Simulation summary

At the GGA-PBEsol level, Sn3SiGe4 (space group P-43m) (+1.6% biaxial strain in the (001) plane) shows a theoretical band gap of 0.0 eV.

According to HSE, V2WMoS8 (space group P-6m2, hexagonal) (+1.5% biaxial strain parallel to (0001)) has a net spin moment of 0.2 Bohr magnetons per atom.

According to HSE, ScBiAl2O6 (space group R3) has a theoretical band gap of 4.1 eV.

At the PET-OMAD-S (machine-learned potential) level, LiAg3Cl2Br2 (space group P4mm) (-1% uniaxial strain along [100]) shows a V/N of 21 Å3/atom.